DFT results

formula; symmetry; theory; result
cubic Rb2LiAlF6; Fm-3m, cubic; an optimally tuned hybrid with spin-orbit coupling; theoretical band gap 13.46 eV
monoclinic P2NH3S2; Cm, monoclinic; r2SCAN+D4; volume 16.4 Å³/atom